Computed values

a free-standing (111) film of 5 cation layers cut from monoclinic (P21/c) HfO2, with 1 × (O replaced by 2 Cl) on each face per 49 Å² cell by r2SCAN+rVV10 (remark: not checked against measurements) → surface relaxation of the metal-layer spacing d_1,2 compared with the bulk crystal (first layer outermost, mean of both surfaces) 0.1 %, surface relaxation of the metal-layer spacing d_2,3 compared with the bulk crystal (first layer outermost, mean of both surfaces) -0.1 %
free-standing (101) slab of polar orthorhombic (Pca21) ZrO2 with 8 cation layers, polar c axis, coverage of 3 NH3 per 37 Å² on each face by r2SCAN+rVV10 (remark: not checked against measurements; it may have no barrier to the lower form; only metastable) → (d_1,2 − d_bulk)/d_bulk for cation planes numbered from the +P face -11.8 %, (d_2,3 − d_bulk)/d_bulk for cation planes numbered from the +P face 12.5 %, (d_3,4 − d_bulk)/d_bulk for cation planes numbered from the +P face -5.5 %, (d_4,5 − d_bulk)/d_bulk for cation planes numbered from the +P face 1.9 %, (d_5,6 − d_bulk)/d_bulk for cation planes numbered from the +P face 1.6 %, (d_6,7 − d_bulk)/d_bulk for cation planes numbered from the +P face 4.6 %